NV⁻ in diamond (ε = (+1, +1, +1)%, [¹³C] = 2.5%); r²SCAN hyperfine tensors in a cluster-correlation expansion (single nuclei); spin dephasing time T2*: 0.468 µs